First-principles data

According to ωB97M-V//ωB97X-D3(BJ), the gas-phase dissociative ionization e⁻ + SiHFClI → SiHFCl⁺ + I + 2 e⁻ (remark: not checked against measurements) has a thermodynamic threshold energy at 0 K of 11.15 eV. According to r2SCAN-D4//ωB97X-D3(BJ), the gas-phase dissociative electron attachment e⁻ + SnCl2(NH2)2 → SnCl(NH2)2⁻ + Cl (remark: not checked against measurements) has a thermodynamic threshold energy at 0 K of 1.05 eV.